Simulation summary

Ga₇NAs₆ (I4̄m2, No. 119), Al_{Ga} (site 2 of 4), 1 of 14 replaced | PBEsol+D3(BJ) (remark: doubtful: it includes the strain energy of another functional's geometry) | ΔE_sub -0.17 eV
InRu₄Sc₅ (110) surface (P4/mmm, No. 123), 4.5 Å thin film | HSE06 hybrid DFT (remark: doubtful: it includes the strain energy of another functional's geometry) | γ_surf 1.87 J m⁻²